Calculated properties

Task: estimate the PBE0-D3(BJ)//ωB97X-D3(BJ) result for the gas-phase electron-impact dissociative ionization IrF(NH2) + e⁻ → NH2⁺ + IrF + 2e⁻ (remark: not checked against measurements; includes a large, rough spin-orbit shift; a ground state's spin is unsure).
Answer: 0 K thermochemical limit for the reaction 14.83 eV

Q: What does PBE0-D3(BJ)//ωB97X-D3(BJ) give for the gas-phase dissociative electron attachment e⁻ + YMeCl2 → YCl2 + CH3⁻ (remark: not checked against measurements)?
A: The 0 K thermochemical limit for the reaction is 2.89 eV.

Task: estimate the PBE0-D3(BJ)//ωB97X-D3(BJ) result for the production of NH2⁻ plus GaCl(NH2) by dissociative attachment of a free electron to vapor-phase GaCl(NH2)2 (remark: not checked against measurements).
Answer: 0 K thermochemical limit for the reaction 3.09 eV

Q: What does B2GP-PLYP-D3(BJ)//ωB97X-D3(BJ) give for the electron-induced loss of a singly charged chlorine cation from gas-phase NiCl2(C2H4) leaving neutral NiCl(C2H4) and 2 free electrons (remark: not checked against measurements; spin-contaminated)?
A: The 0 K thermochemical limit for the reaction is 15.05 eV.

Q: What does B2GP-PLYP-D3(BJ)//ωB97X-D3(BJ) give for the gas-phase ion-pair formation e⁻ + MoO2Cl(OEt) → MoO2(OEt)⁺ + Cl⁻ + e⁻ (remark: not checked against measurements)?
A: The 0 K thermochemical limit for the reaction is 9.12 eV.

Q: What does ωB97M-V//ωB97X-D3(BJ) give for the gas-phase ion-pair formation e⁻ + TiCp(OH)3 → Ti(OH)3⁺ + Cp⁻ + e⁻ (remark: not checked against measurements)?
A: The 0 K thermochemical limit for the reaction is 8.46 eV.

Task: estimate the ωB97M-V//ωB97X-D3(BJ) result for the gas-phase dissociative electron attachment e⁻ + GeMe(CF3) → GeMe⁻ + CF3 (remark: not checked against measurements).
Answer: 0 K thermochemical limit for the reaction 2.14 eV

Q: What does B2GP-PLYP-D3(BJ)//ωB97X-D3(BJ) give for the gas-phase dissociative ionization e⁻ + Co(CO)(NO)(NCMe) → Co(CO)(NO) + MeCN⁺ + 2 e⁻ (NCMe: acetonitrile) (remark: not checked against measurements)?
A: The 0 K thermochemical limit for the reaction is 13.27 eV.

Q: What does B2GP-PLYP-D3(BJ)//ωB97X-D3(BJ) give for the gas-phase dissociative electron attachment e⁻ + Ru(CNMe) → Ru + CNMe⁻ (as loosely held pieces) (CNMe: methyl isocyanide) (remark: not checked against measurements; an atom's spin-orbit lowering may be too small)?
A: The 0 K thermochemical limit for the reaction is 2.17 eV.

Task: estimate the r2SCAN-D4//ωB97X-D3(BJ) result for electron-impact ion-pair formation from gas-phase CoCl2(PH3) producing CoCl2⁻ and PH3⁺ (remark: not checked against measurements).
Answer: 0 K thermochemical limit for the reaction 7.94 eV

Task: estimate the PBE0-D3(BJ)//ωB97X-D3(BJ) result for Br⁻ production by DEA to gas-phase SiCl2Br with SiCl2 as the neutral fragment (remark: not checked against measurements).
Answer: 0 K thermochemical limit for the reaction -0.93 eV

Q: What does CCSD(T)//ωB97X-D3(BJ) give for the gas-phase ion-pair formation e⁻ + SnFCl2 → SnCl2⁺ + F⁻ + e⁻ (remark: not checked against measurements)?
A: The 0 K thermochemical limit for the reaction is 9.52 eV.